trigonal HgSnSe₃ (P3m1, #156), sheet, 3-layer | PBEsol+D3 | calculated Eg: 0.00 eV
orthorhombic MoReS₂Te₂ (Imm2, #44), In_Re center, substituted fraction x = 1/4 | r²SCAN | density of states within about 0.4 eV of the Fermi energy: 0.368 states/eV per atom
Ta2NbSi6 (C222), (001) surface, 6.6 Å film | PBE | density of states within about 0.2 eV of the Fermi energy: 0.870 states/eV per atom
zinc-blende CdSe(110) slab, 11.0 Å slab | PBE | nearest-neighbor distance averaged over all atoms: 2.644 Å | vertical distance between the film's topmost and bottommost nuclei: 9.137 Å | shortest nearest-neighbor distance: 2.615 Å